Computed values

Task: estimate the MEAM (force field) result for L10 FePt(1 0 1) (6.5 Å thick).
Answer: E_surf 2.3 J m⁻²

Task: estimate the r2SCAN meta-GGA result for orthorhombic MoB(0 0 1) (7.7 Å thick).
Answer: E_surf 3.6 J m⁻²

Q: What does MEAM (force field) give for L12 Ni3Mn(1 1 1) (Pm-3m) (8.1 Å thick)?
A: The E_surf is 1.6 J m⁻².

Task: estimate the DFT (PBE) result for the (10-10) surface of Sc2InGaO6 (P-3m1) (8.7 Å film) (remark: doubtful: it includes the strain energy of another functional's geometry).
Answer: E_surf 0.8 J m⁻²

Q: What does DFT (PBE) give for ordered Mg0.25Zn0.75O(0 1 0) (Amm2) (7.9 Å thick)?
A: The E_surf is 2.5 J m⁻².

Q: What does DFT (PBEsol) give for ordered Mg0.5Zn0.5Se(11-20) (P3m1) (4.1 Å thick)?
A: The E_surf is 0.4 J m⁻².

Task: estimate the DFT (PBE) result for TaNbCN(0 1 0) (Cm) (4.5 Å thick).
Answer: E_surf 2.8 J m⁻²

Q: What does PET-OMat-S+D3(BJ) (machine-learned potential) give for the (11-20) surface of indium aluminum phosphide InAl2P3 (P3m1) (8.0 Å thick)?
A: The E_surf is 1.0 J m⁻².

Q: What does DFT (PBE) give for the (001) surface of Hf3C2N (Immm) (19.4 Å film) (remark: doubtful: it includes the strain energy of another functional's geometry)?
A: The E_surf is 4.0 J m⁻².

Task: estimate the r2SCAN+D3(BJ) result for ordered In0.5Ga0.5P0.5As0.5(11-20) (P3m1) (8.3 Å thick) (remark: doubtful: it includes the strain energy of another functional's geometry).
Answer: E_surf 0.7 J m⁻²

Task: estimate the r2SCAN+D4 result for B2 RbI(1 1 0) (18.5 Å thick) (remark: doubtful: it includes the strain energy of another functional's geometry).
Answer: E_surf 0.2 J m⁻²

Q: What does DFT (PBE) give for MnP-type NiSi(0 0 1) (Pnma) (5.5 Å thick) (remark: doubtful: it includes the strain energy of another functional's geometry)?
A: The E_surf is 1.9 J m⁻².